Calculated properties

crystal, symmetry, system, method, remark, result
"single hydrogen atom at an oxygen vacancy site in amorphous In-Ga-Zn oxide, cation ratio In:Ga:Zn = 4:1:1", -, "4-In environment, 3-site mean", HSE06, a learned potential made the glass; not checked against measurements, "energy of reaction per H for incorporation of H from H2 gas into the vacancy, q = 0 before and +1 after filling, E_F at CBM (negative = exothermic) -0.60 eV; energy of reaction per H for incorporation of H from H2 gas into the vacancy, q = +2 before and +1 after filling, E_F at CBM (negative = exothermic) 0.08 eV"
6-atom rhodium nucleus on clean TiN(111) (Ti-terminated), -, "lowest-energy geometry found, no chemical reaction with the support", RPBE, "the same calculation in r2SCAN+rVV10 missed its lab check; a larger cell may hold a lower, longer shape; the program warned about an electronic state; the slab's magnetism may be an artefact", "island binding energy per atom with respect to well-separated adatoms (> 0 if bound) 0.05 eV; adatom detachment energy (one atom, final state an isolated adatom) -0.14 eV"
amorphous Al2O3 with 7.2 OH per nm², -, "tricarbonyl(cycloheptatriene)molybdenum adsorbed on a full inhibitor layer of butylphosphonic acid (bound by BuPO3H2 + OH* → PC4H10O3* + H2O; 5.4 per nm²), 1.11 nm² cell", transition-state theory on r²SCAN+rVV10, not checked against measurements; one patch of a glass that a learned potential made; the reference layer relaxed to a lower form; the slab has a lower form; with estimated vibrations, "Arrhenius E_des for intact molecular desorption at 250 °C 0.66 eV; lg(A/s⁻¹) for desorption of the undissociated molecule, T = 250 °C 17.9; log10 of the rate constant for non-dissociative desorption in s⁻¹ at 150 °C 10.1; log10 of the rate constant for non-dissociative desorption in s⁻¹ at 250 °C 11.6; log10 of the rate constant for non-dissociative desorption in s⁻¹ at 350 °C 12.6"
amorphous InGaZnO4, -, "O atom (bonded to 2 In and 1 Zn; to 2 In, 1 Ga and 1 Zn without the defect; 2.53 Å from the defect) at an O vacancy (charge 0; the missing O was bonded to 1 In, 1 Ga and 2 Zn; nearest metals Ga at 1.7 Å, Zn at 1.8 Å, Zn at 2.3 Å, In at 2.4 Å and Zn at 3.2 Å)", r2SCAN, such values missed their lab check; a learned potential made the glass, ¹⁷O QCC (C_Q) 3.61 MHz; EFG tensor asymmetry 0.30
orthorhombic Hf0.5Zr0.5O2 between TiN(111) electrodes with 5.6 more O per nm², -, Zr atom (bonded to 8 O at 2.01 to 2.54 Å; 2.7 Å into the orthorhombic Hf0.5Zr0.5O2 from the electrode's outer plane that the polarization points away from) in a stack, r2SCAN, one small model of the interface; the oxide has a head-to-head domain wall, zirconium net charge from Bader partitioning of the ground-state density 2.49 e; increase in electron population on the core-hole atom from states within about 1 eV of the Fermi energy 0.72
a-SiO2, -, "reaction Si-O + H2S → Si-SH + H-O of one molecule with one Si-O bond, attack at the Si of one SiO4 unit, 1.64 Å bond picked for low final-state energy, leaving O shared by 2 Si with a bridging angle of 128°", r²SCAN+rVV10, not checked against measurements; a learned potential made the glass, E(pre-reaction complex) − E(empty glass) − E(free molecule) -0.40 eV
CH3I_ads → CH3_ads + I_ads on silicon-terminated TiSi2(111) with the C54 structure, -, -, r²SCAN+rVV10//rev-vdW-DF2, the same calculation in rev-vdW-DF2 missed its lab check, forward activation barrier from the adsorbed reactant 0.88 eV; E_TS − E(gas-phase reactant) 0.29 eV
reaction HF* + O* → OH* + F* on Rh(211), -, -, harmonic transition-state theory on rev-vdW-DF2, this method missed its lab check on barriers, base-10 logarithm of the per-site reverse rate constant in s⁻¹ at 300 °C and unit coverages 7.0
amorphous phase of In-Ga-Zn-O with 2:2:1 cation stoichiometry, -, "O atom (bonded to 3 In and 1 Ga; 3.67 Å from the defect) at interstitial H (charge +1; as a hydroxyl; nearest metals Ga at 2.3 Å, Ga at 2.5 Å, Ga at 2.6 Å, In at 2.7 Å and In at 3.5 Å)", LAK on r²SCAN geometries, such values missed their lab check; a learned potential made the glass; includes a lasting rearrangement of the glass, ¹⁷O QCC (C_Q) -3.23 MHz
bare TiN(100) versus amorphous HfO2 with 6.7 OH per nm², -, "initial uptake of MoO2Cl2 after the inhibitor acetylacetone (enol) (100 Pa; a layer with a one-molecule gap in each cell wherever it stays), precursor at 10 Pa", transition-state theory on optB88-vdW//r²SCAN+rVV10 (no better than guessing on published processes), "r2SCAN+rVV10 missed its lab check on sticking probabilities; first steps on ideal surfaces, not a film's selectivity; one patch of a glass that a learned potential made; this approach missed its lab check on selectivity; uptake on HfO2 is rough; uptake on TiN(100) is rough", decimal log of the ratio of uptake rates on TiN(100) and on HfO2 at 250 °C 0.0
cubic Al2 Ca1, Fd-3m, "vacancies created by randomly removing Al atoms, c = 5.9/100 per lattice site, or 9% relative to Al sites only", PBEsol, -, shortest Ca–Ca distance 3.36 Å; d_min(Ca–Al) 3.23 Å; shortest Al–Al distance 2.73 Å
H-terminated Si(110), -, "neutral Sb atom on Si's site, 1.25 nm² surface cell", r²SCAN+rVV10, -, "mean length of the Sb atom's bonds to the host (in the top atomic layer) 2.58 Å; mean length of the Sb atom's bonds to the host (in the second atomic layer) 2.58 Å; mean length of the Sb atom's bonds to the host (in the third atomic layer) 2.57 Å; mean length of the Sb atom's bonds to the host (in the fourth atomic layer) 2.57 Å; mean length of the Sb atom's bonds to the host (in the sixth atomic layer) 2.57 Å; mean length of the Sb atom's bonds to the host (in the top atomic layer, without that site's H) 2.59 Å"
HfO2 in the polar orthorhombic Pca2_1 phase, -, "(011)-oriented film, +1% biaxial strain", r²SCAN+rVV10, not checked against measurements, calculated bandgap 4.95 eV
the reaction Ta(NH3)Br2* → Ta(NH3)Br* + Br* on N-terminated ε-TaN(10-11), -, -, harmonic transition-state theory on RPBE//rev-vdW-DF2, -, log10(k_f/s⁻¹) at 200 °C 12.4; log10(k_f/s⁻¹) at 300 °C 12.4; log10(k_f/s⁻¹) at 400 °C 12.5; base-10 logarithm of the per-site reverse rate constant in s⁻¹ at 300 °C and unit coverages 8.2
polar orthorhombic Hf0.5Zr0.5O2(001) thin film (space group Pca2_1) with silicon-terminated CoSi2(001) top and bottom electrodes shorted together, -, "ordered-alloy film of 10 cation layers, fluorite-structure CoSi2 strained to the film lattice, monodomain with sharp interfaces, polarization relative to the cubic fluorite phase", PBEsol on r²SCAN+rVV10 geometries, the same calculation in r2SCAN+rVV10 missed its lab check; the electrode is strained by up to 5.1%; includes any change in the interface's bonding, change in electron barrier height on polarisation reversal (pointing away from the electrode minus towards it) 0.03 eV
"WCl5 + SiH3N(CH3)2 → W(N(CH3)2)Cl4 + SiH3Cl (ligand exchange, gas phase)", -, -, transition-state theory with Eckart tunneling on PBE0-D3(BJ)//ωB97X-D3(BJ), "not checked against measurements; overstated, as the saddle lies below the reactants; strong spin-orbit coupling is left out", log₁₀[k_∞(100 °C)/(cm³ molec⁻¹ s⁻¹)] -16.6; log₁₀[k_∞(200 °C)/(cm³ molec⁻¹ s⁻¹)] -16.5; log₁₀[k_∞(300 °C)/(cm³ molec⁻¹ s⁻¹)] -16.4; log₁₀[k_∞(400 °C)/(cm³ molec⁻¹ s⁻¹)] -16.3
Nb, Im-3m, "free-standing 0.94 nm thick (110) film, 4 atomic layers, 300 K, current along [1-1-1]", PBEsol on rescaled r²SCAN geometries, not checked against measurements, conductance per unit width in the ballistic limit (Fermi energy shifted by -0.2 eV) 19.0 G₀/nm; conductance per unit width in the ballistic limit (Fermi energy shifted by -0.1 eV) 17.9 G₀/nm; conductance per unit width in the ballistic limit (Fermi energy shifted by +0.1 eV) 15.4 G₀/nm; conductance per unit width in the ballistic limit (Fermi energy shifted by +0.2 eV) 15.3 G₀/nm
sublimation of CdCl2, -, "layered structure, space group R-3m, 1 formula unit per primitive cell", rev-vdW-DF2, this method missed its lab check on differences between like compounds; this functional's sublimation energies depend on the pseudopotentials, "ΔE_sub (static, no vibrations) 161.9 kJ/mol; molar sublimation enthalpy Δ_subH_m(298 K) 158.5 kJ/mol"
V_O with 2 added H near the a-HfO2/a-InGa3Zn2O8 interface, -, "within non-crystalline InGa3Zn2O8, 2.5 Å from interface no. 1", HSE06, one site in one model; one charge is only metastable; includes a wider rearrangement of the stack; this method missed its lab check, thermodynamic transition level ε(+2/+1) relative to the valence band maximum of amorphous InGa3Zn2O8 4.32 eV
amorphous phase of In-Ga-Zn-O with 3:1:2 cation stoichiometry, -, "Ga atom (bonded to 4 O; 3.70 Å from the defect) at an O vacancy holding one H (charge -1; as H on metal; the missing O was bonded to 2 In, 1 Ga and 1 Zn; nearest metals Ga at 1.9 Å, Zn at 1.9 Å, In at 2.1 Å, In at 2.3 Å and In at 3.7 Å)", HSE06 on r²SCAN geometries, "such values missed their lab check; a learned potential made the glass; metals trap two of the electrons, and in HSE06 such forms are almost never as stable as charge +1", quadrupole interaction constant C_Q of the ⁷¹Ga nucleus 24.0 MHz
bare β-Si3N4(10-10) slab, -, "etch step HBr(g) → Br (on 1 Si) + H (on 1 N) (HBr splitting its H-Br bond, starting over Si and N), 1.32 nm² supercell", transition-state theory on RPBE//r²SCAN+rVV10, not checked against measurements, log10 of the rate constant in s⁻¹ for passage from the adsorbed state through the TS at 25 °C 9.0; log10 of the rate constant in s⁻¹ for passage from the adsorbed state through the TS at 250 °C 10.5; log10 of the rate constant in s⁻¹ for passage from the adsorbed state through the TS at 600 °C 11.2
CuS2, Pnnm, "(011) top surface, current along [100], single crystal with fully diffuse surfaces", r²SCAN + a Boltzmann size-effect model, not checked against measurements; its bulk resistivity comes from a calculation that missed its lab check, square-wire resistivity at 295 K and 5 nm linewidth 34.0 μΩ cm; square-wire resistivity at 295 K and 10 nm linewidth 25.2 μΩ cm; square-wire resistivity at 295 K and 20 nm linewidth 20.9 μΩ cm
hydroxylated h-La2O3(0001) (10.0 OH nm⁻²), -, "band of the bend of OH bonded to two La (the higher in wavenumber of 2 such; one mode per cell), 1.2 nm² supercell", PBEsol, such values missed their lab check in r2SCAN+rVV10; one of several forms of this termination, vibrational frequency in the harmonic approximation 802 cm-1
gaseous FeI2, -, name: iron diiodide, binary-encounter-Bethe (BEB) theory on Hartree-Fock orbitals with an ωB97M-V threshold, not checked against measurements; its ionization threshold is unsure; Hartree-Fock's electronic state may differ from DFT's, electron-impact ionisation rate coefficient for Maxwellian electrons at kT = 2 eV 6.9e-16 m³/s; electron-impact ionisation rate coefficient for Maxwellian electrons at kT = 3 eV 5.1e-15 m³/s; electron-impact ionisation rate coefficient for Maxwellian electrons at kT = 5 eV 2.8e-14 m³/s; electron-impact ionisation rate coefficient for Maxwellian electrons at kT = 10 eV 1.2e-13 m³/s